compound; case; method; remark; EB, positive when bound, relative to interstitial H 5.8 Å deep in amorphous InGaZn4O7, EF = E_VBM of amorphous InGaZn4O7 [eV]; Eb(H) referenced to H interstitial 5.8 Å inside a-InGaZn4O7, bound > 0, EF = midgap of a-InGaZn4O7 [eV]; Eb(H) referenced to H interstitial 5.8 Å inside a-InGaZn4O7, bound > 0, EF = EC of a-InGaZn4O7 [eV]
missing O atom with H added, near the boundary of amorphous HfO2 on amorphous InGaZn4O7; d_int = 6.7 Å (in a-InGaZn4O7, from interface #1); HSE06; "one site in one model; a lower structure may be missing; the passivant doesn't stay bonded at the defect; includes a wider rearrangement of the stack; its depth differs with its charge; not checked against measurements"; 0.20; 0.20; 0.20